First-principles data

- amorphous Al2O3 with 7.2 OH per nm², reaction Mo(cht)(CO)3 → Mo(cht)(CO)2* + CO (Mo(cht)(CO)3 = tricarbonyl(cycloheptatriene)molybdenum) at a full inhibitor layer of acetylacetone (enol) (bound by Hacac + OH* → C5H7O2* + H2O; 3.6 per nm²), less one molecule per cell,, 1.11 nm² cell, gas at 10 Pa: transition-state theory on rev-vdW-DF2//r2SCAN+rVV10 (remark: not checked against measurements; a lower path may exist; an unconfirmed saddle; one patch of a glass that a learned potential made; the slab has a lower form; with estimated vibrations) common logarithm of the net per-site reaction rate in s⁻¹ at 150 °C, competition from other reactions ignored -31.5, common logarithm of the net per-site reaction rate in s⁻¹ at 250 °C, competition from other reactions ignored -25.9, common logarithm of the net per-site reaction rate in s⁻¹ at 350 °C, competition from other reactions ignored -22.1
- bare Cu(111), reaction Ru(EtCp)2 → C14H17Ru* + H* (by C-H scission; Ru(EtCp)2 = bis(ethylcyclopentadienyl)ruthenium) at a full inhibitor layer of ethanol (bound by EtOH → C2H5O* + ½ H2; 4.7 per nm²), less one molecule per cell,, 1.48 nm² cell, gas at 10 Pa: transition-state theory on r2SCAN+rVV10 (remark: not checked against measurements; an unconfirmed saddle; assumes that the H is carried off; the inhibitors move aside, over an unknown barrier; with estimated vibrations) common logarithm of the net per-site reaction rate in s⁻¹ at 150 °C, competition from other reactions ignored -6.2, common logarithm of the net per-site reaction rate in s⁻¹ at 250 °C, competition from other reactions ignored -5.2, common logarithm of the net per-site reaction rate in s⁻¹ at 350 °C, competition from other reactions ignored -4.4